r²SCAN gives Ba2In2O5 (I-42m) (remark: signs depend on the cell's orientation) a piezoelectric coefficient e14 of 0.97 C m⁻² and a piezoelectric coefficient e36 of 0.84 C m⁻².

r²SCAN gives GaAuTi (F-43m) (remark: signs depend on the cell's orientation) a piezoelectric coefficient e14 of 0.30 C m⁻².

r²SCAN gives tripotassium orthovanadate (I-42m) (remark: signs depend on the cell's orientation) a piezoelectric coefficient e14 of -0.41 C m⁻² and a piezoelectric coefficient e36 of -0.47 C m⁻².

r²SCAN+rVV10 and r²SCAN predicts that Sn2Zn2Sb3P (C2) (remark: signs depend on the cell's orientation) has a piezoelectric coefficient e14 of -0.05 C m⁻², a piezoelectric coefficient e16 of 0.09 C m⁻², a piezoelectric coefficient e21 of 0.13 C m⁻², a piezoelectric coefficient e22 of 0.06 C m⁻², a piezoelectric coefficient e23 of 0.01 C m⁻² and a piezoelectric coefficient e25 of -0.08 C m⁻².

r²SCAN and HSE06 gives GdLa15O24 (C2) (remark: signs depend on the cell's orientation) a piezoelectric coefficient e34 of -0.04 C m⁻² and a piezoelectric coefficient e36 of 0.00 C m⁻².

r²SCAN predicts that Ba2MgGe2O7 (P-421m) (remark: signs depend on the cell's orientation) has a piezoelectric coefficient e14 of 0.14 C m⁻² and a piezoelectric coefficient e36 of -0.09 C m⁻².

r²SCAN predicts that Na2S4O6·2H2O (C2) (remark: signs depend on the cell's orientation) has a piezoelectric coefficient e14 of 0.06 C m⁻², a piezoelectric coefficient e16 of 0.19 C m⁻², a piezoelectric coefficient e21 of 0.09 C m⁻², a piezoelectric coefficient e22 of 0.21 C m⁻², a piezoelectric coefficient e23 of 0.22 C m⁻² and a piezoelectric coefficient e25 of -0.07 C m⁻².

r²SCAN+rVV10 and r²SCAN gives MgSrBaAsP (Cmc2_1) (remark: signs depend on the cell's orientation) a piezoelectric coefficient e15 of 0.03 C m⁻², a piezoelectric coefficient e24 of 0.32 C m⁻², a piezoelectric coefficient e31 of -0.09 C m⁻², a piezoelectric coefficient e32 of 0.45 C m⁻² and a piezoelectric coefficient e33 of -0.48 C m⁻².

r²SCAN gives AuSiAs (C2) (remark: signs depend on the cell's orientation) a piezoelectric coefficient e34 of 0.28 C m⁻² and a piezoelectric coefficient e36 of -0.29 C m⁻².

r²SCAN gives MgAgAs-type NiLuSb (remark: signs depend on the cell's orientation) a piezoelectric coefficient e14 of 0.32 C m⁻².

r²SCAN gives TiZnSb2O6 (P1) (remark: signs depend on the cell's orientation) a piezoelectric coefficient e21 of 0.19 C m⁻², a piezoelectric coefficient e22 of -0.64 C m⁻², a piezoelectric coefficient e23 of -0.51 C m⁻², a piezoelectric coefficient e24 of 0.35 C m⁻², a piezoelectric coefficient e25 of -0.06 C m⁻² and a piezoelectric coefficient e26 of 0.60 C m⁻².

r²SCAN gives La3Y13O24 (P1) (remark: signs depend on the cell's orientation) a piezoelectric coefficient e31 of -0.05 C m⁻², a piezoelectric coefficient e32 of -0.07 C m⁻², a piezoelectric coefficient e33 of -0.14 C m⁻², a piezoelectric coefficient e34 of 0.01 C m⁻², a piezoelectric coefficient e35 of 0.01 C m⁻² and a piezoelectric coefficient e36 of -0.02 C m⁻².

r²SCAN predicts that BaW2TeO9 (P21) (remark: signs depend on the cell's orientation) has a piezoelectric coefficient e14 of 0.40 C m⁻², a piezoelectric coefficient e16 of 0.45 C m⁻², a piezoelectric coefficient e21 of 0.35 C m⁻², a piezoelectric coefficient e22 of 0.76 C m⁻², a piezoelectric coefficient e23 of 0.16 C m⁻² and a piezoelectric coefficient e25 of 0.20 C m⁻².

r²SCAN predicts that GeTa2O6 (Cc) (remark: signs depend on the cell's orientation) has a piezoelectric coefficient e31 of 0.45 C m⁻², a piezoelectric coefficient e32 of 0.43 C m⁻², a piezoelectric coefficient e33 of 0.88 C m⁻² and a piezoelectric coefficient e35 of 0.44 C m⁻².

r²SCAN gives TiHf7O16 (P1) (remark: signs depend on the cell's orientation) a piezoelectric coefficient e11 of 0.07 C m⁻², a piezoelectric coefficient e12 of -1.47 C m⁻², a piezoelectric coefficient e13 of -1.67 C m⁻², a piezoelectric coefficient e14 of -0.31 C m⁻², a piezoelectric coefficient e15 of 0.29 C m⁻² and a piezoelectric coefficient e16 of -0.18 C m⁻².

r²SCAN predicts that Zn2SiO5 (Imm2) (remark: signs depend on the cell's orientation) has a piezoelectric coefficient e15 of -0.17 C m⁻², a piezoelectric coefficient e24 of -0.10 C m⁻², a piezoelectric coefficient e31 of -0.14 C m⁻², a piezoelectric coefficient e32 of -0.43 C m⁻² and a piezoelectric coefficient e33 of 0.42 C m⁻².